Computed values

According to rVV10, a sheet of Ca₂In₂S₅ (two layers, parallel, S over a deeper S) has an electron affinity of 5.28 eV. According to PBEsol, LuScSe₂ [No. 164] (4 + 4 superlattice) has an atomic volume of 20.6 A^3/atom. At the r2SCAN+SOC level, ordered Ba₀.₅Sr₀.₅O [No. 164] (2 + 2 superlattice) shows an atomic volume of 18.7 A^3/atom. At the r2SCAN+rVV10 level, HfTiCo2B6 [C2/m] (2 + 2 superlattice) shows an atomic volume of 8.6 A^3/atom. At the r²SCAN level, TaRuGe [No. 62] shows an atomic volume of 15.3 A^3/atom. According to PBEsol, Ti2RuIr [Fm-3m] has a calculated VBM–CBM gap of 0.00 eV. At the vdW-DF-cx level, Nb₃Sb [No. 223] shows a D(E) averaged from about 0.4 eV below to about 0.4 eV above E_F of 0.780 states/eV per atom. According to r²SCAN, ZrNbC [No. 156] (1 + 1 superlattice) has a D(E) averaged from about 0.4 eV below to about 0.4 eV above E_F of 0.759 states/eV per atom. According to HSE06, CdSiAsP [No. 81] (2 + 2 superlattice) has a calculated VBM–CBM gap of 1.92 eV. At the r²SCAN level, Hf₂Au₂InGa [No. 160] (1 + 1 superlattice) shows an average electron effective mass of 0.39 mₑ. At the r2SCAN-L level, Au3CuIn [P3m1] (remark: doubtful: it includes the strain energy of another functional's geometry) shows a formation energy from the elements of 0.00 eV atom⁻¹. At the PBEsol level, CaMgLa₂Ga₈ [No. 115] (1 + 1 superlattice) shows a D(E) averaged from about 0.4 eV below to about 0.4 eV above E_F of 0.569 states/eV per atom. According to HSE06, LaNiSiN [No. 129] has a calculated VBM–CBM gap of 0.00 eV. According to r2SCAN+D3(BJ), ordered Cd₀.₅Hg₀.₅O [No. 51] (1 + 1 superlattice) has an average nearest-neighbor distance around Cd (CN = 2) of 2.369 Å. According to AM05, Hf4GaGe [P4/nbm] (1 + 1 superlattice) has a calculated VBM–CBM gap of 0.00 eV. At the PBEsol level, Co₂CuAl₃ [No. 65] shows a ρ of 6.161 g/cm³, a mean nearest-neighbor separation of 2.456 Å, a lattice parameter a of 4.078 Å, a b-axis length of 12.28 Å, a unit cell dimension c of 2.825 Å and an average nearest-neighbor distance around Co (CN = 8) of 2.468 Å. According to SevenNet-l3i5 (machine-learned potential), PrCuO3 [R-3c] has a formation energy from the elements of -1.94 eV atom⁻¹. According to MACE-MPA-0 (machine-learned potential), ordered Ru₂Si₀.₅Ge₀.₅ [No. 14] (2 + 2 superlattice) has a compression modulus of 292 GPa. At the SOGGA level, ordered Ta₀.₅Nb₀.₅Pd₃ [No. 25] (1 + 1 superlattice) shows a formation energy from the elements of -0.49 eV atom⁻¹. According to r²SCAN, ordered Ta₂.₅Nb₂.₅Ru [No. 10] (1 + 1 superlattice) has an atomic volume of 17.2 A^3/atom. At the BEEF-vdW level, ordered ZrSi₀.₅Ge₁.₅ [No. 38] (remark: doubtful: it includes the strain energy of another functional's geometry) shows a formation energy from the elements of -0.29 eV atom⁻¹. At the PET-OMat-S (machine-learned potential) level, Co₄ZrTiSi₄ [No. 59] (2 + 2 superlattice) shows an atomic volume of 13.2 A^3/atom. At the r²SCAN level, Cu₄TiGeSe₆ [No. 8] shows a lattice parameter a of 6.853 Å, a b-axis length of 11.66 Å, a unit cell dimension c of 6.830 Å, a ρ of 5.436 g/cm³, a mean nearest-neighbor separation of 2.389 Å and a conventional-cell β of 108.2 degrees. According to PBEsol, TiNbAl2 [P4/mmm] (3 + 3 superlattice) has an elastic stiffness coefficient c11 of 275.0 GPa, an elastic stiffness coefficient c12 of 55.56 GPa, an elastic stiffness coefficient c13 of 93.58 GPa, an elastic stiffness coefficient c33 of 208.1 GPa and an elastic stiffness coefficient c44 of 117.8 GPa.